Simulation summary

tetragonal ZnGa2GeN4 (space group I-42m) by HSE06+D3 => E_form -0.5 eV per atom
cubic ordered ZnTe0.125Se0.875 (space group F-43m) by r2SCAN+rVV10 => computed band gap 1.6 eV
trigonal InGeO3 (space group P-31m) by HSE06 => computed band gap 2.8 eV
tetragonal Ag2CuSnS4 (space group I-42m), (001) surface by r2SCAN+rVV10 => surface energy γ 0.6 J/m^2